formula	space group	case	functional	remark	result
a bilayer of α-In2Se3-type Ga2S3 (fourfold side down) in AbBcA BaAcB stacking	-	sites lettered from the bottom, anions in capitals	optB86b-vdW	not checked against measurements	electrostatic potential offset between vacuum plateaus (top minus bottom) -2773.3 mV; interlayer shear phonon frequency with the layers treated as rigid 16.0 cm-1; rigid-layer compressional mode frequency 29.1 cm-1
bare (100) face of TiN vs. amorphous SiO$_2$ with 4.1 OH per nm²	-	initial uptake of MoOCl4 after the inhibitor aniline (100 Pa; a full layer wherever it stays), p$_{precursor}$ = 10 Pa	transition-state theory on rev-vdW-DF2//r2SCAN+rVV10 (no better than guessing on published processes)	this method missed its lab check on sticking probabilities; first steps on ideal surfaces, not a film's selectivity; one patch of a glass that a learned potential made; the limits are for a further step that takes 1 s or no time; the slab has a lower form; this approach missed its lab check on selectivity; uptake on TiN(100) is rough	lower bound on log10 of the TiN(100):SiO$_2$ uptake-rate ratio at 250 °C -11.8; lower bound on log10 of the TiN(100):SiO$_2$ uptake-rate ratio at 400 °C -12.2; lower bound on log10 of the TiN(100):SiO$_2$ uptake-rate ratio at 550 °C -12.4; upper limit of the common logarithm of the ratio of the uptake rate on the (100) surface of TiN to that on SiO$_2$ at 250 °C -5.1; upper limit of the common logarithm of the ratio of the uptake rate on the (100) surface of TiN to that on SiO$_2$ at 400 °C -4.2; upper limit of the common logarithm of the ratio of the uptake rate on the (100) surface of TiN to that on SiO$_2$ at 550 °C -3.6
alpha-aluminum oxide	R$\bar{3}$c	fluorine at the oxygen position next to the hydrogen interstitial (F$_\text{O}$–H$_\text{i}$), in the q = -2 charge state	DFT-r2SCAN	such values missed their lab check	oxygen 1s initial-state core-level shift (CLS) in binding energy with respect to the pristine crystal, for the one atom with the lower value among 2 inequivalent types 2.4 Å from the center of the defect -1.02 eV; initial-state ΔE$_B$(O 1s) w.r.t. perfect crystal (one atom at r = 2.4 Å from defect center, higher-valued of 2 site types at this r) -0.80 eV; initial-state O 1s core-level binding energy shift relative to the pristine crystal for an atom 2.7 Å from the defect center -1.20 eV; oxygen 1s initial-state core-level shift (CLS) in binding energy with respect to the pristine crystal, for the one atom with the lower value among 2 inequivalent types 2.8 Å from the center of the defect -1.08 eV; initial-state ΔE$_B$(O 1s) w.r.t. perfect crystal (one atom at r = 2.8 Å from defect center, higher-valued of 2 site types at this r) -0.71 eV; initial-state O 1s core-level binding energy shift relative to the pristine crystal for an atom 2.9 Å from the defect center -1.69 eV
amorphous In-Ga-O with In:Ga = 2:1	-	O atom (bonded to 3 In and 1 Ga; 3.88 Å from the defect) at an O vacancy holding two H (charge 0; as two H on metals; the missing O was bonded to 4 In; nearest metals In at 2.1 Å, In at 2.2 Å, In at 2.6 Å, In at 2.6 Å and In at 3.5 Å)	LAK on r2SCAN geometries	such values missed their lab check; a learned potential made the glass	¹⁷O C_Q -1.54 MHz
clean tungsten (110) surface	-	reaction MoO2Cl2 → MoO2Cl* + Cl* at a full inhibitor layer of acetylacetone (enol) (bound by Hacac → C5H7O2* + ½ H2; 2.7 per nm²), 1.48 nm² supercell, gas pressure 10 Pa	transition-state theory on r2SCAN+rVV10	not checked against measurements; from a constrained structure, not a true saddle; the top may be a constrained point on the way into the layer; with estimated vibrations	lg(r$_{net}$ / s⁻¹) per site, competing pathways excluded, T = 250 °C -2.2; lg(r$_{net}$ / s⁻¹) per site, competing pathways excluded, T = 400 °C -1.8; lg(r$_{net}$ / s⁻¹) per site, competing pathways excluded, T = 550 °C -1.5
InGaZnO$_4$ in the amorphous state	-	Ga atom (bonded to 4 O at 1.80 to 1.85 Å) (the higher in coupling of 2 such), defect-free, melt-quenched sample 5	r2SCAN with semicore states	such values missed their lab check; a learned potential made the glass	⁷¹Ga C_Q 16.4 MHz
AlN	P63mc	Sc on Al's site at the prismatic stacking fault on (11-20), with a shift of 1/2[1-101], charge 0	DFT-r2SCAN	not checked against measurements	ΔE$_{seg}$ (site adjacent to the fault plane, nearest position, negative = segregation favored) -0.268 eV
individual Sb atom on the (100) surface of Cu	-	-	r2SCAN+rVV10	-	energy change when the adatom swaps with a surface atom 0.742 eV
substitutional O at the Mo site 4.1 Å below the Si-terminated Mo$_3$Si(110) surface	-	O displaced from the lattice site after relaxation	rev-vdW-DF2	-	height of the oxygen atom over the uppermost atoms of the pristine surface -4.06 angstrom; off-site displacement of O 1.33 angstrom; distance from the oxygen atom to its nearest silicon neighbor 1.77 angstrom; distance from the oxygen atom to its nearest molybdenum neighbor 2.14 angstrom; Bader charge of the oxygen atom -1.36 e; maximum host-atom displacement Δr$_{max}$ 0.26 angstrom
tetragonal P42/nmc phase of HfO$_2$ with Y (3.12% of cation sites) and Gd (3.12% of cation sites), charge-balanced by vacancies on 1.56% of the O sublattice	-	zero external stress, random alloy modelled by one Hf$_{30}$YGdO$_{63}$ SQS	DFT-PBEsol	not checked against measurements	average high-frequency dielectric constant ε$_∞$ 5.13
gas-phase negative ion formation via e⁻ + GeHI$_2$ → GeI$_2$ + H⁻	-	-	B2GP-PLYP-D3(BJ)//ωB97X-D3(BJ)	not checked against measurements	reaction threshold energy from thermochemistry at 0 K 0.91 eV
an isolated pair of neutral Ni and Ge atoms	-	lowest electronic state found, spin-unrestricted	scalar-relativistic r2SCAN	-	expectation value of the S² operator with the atoms 0.6 Å apart 2.01; expectation value of the S² operator with the atoms 0.7 Å apart 2.01; expectation value of the S² operator with the atoms 0.8 Å apart 2.01; expectation value of the S² operator with the atoms 0.9 Å apart 2.10; expectation value of the S² operator with the atoms 1 Å apart 2.28; expectation value of the S² operator with the atoms 1.1 Å apart 2.01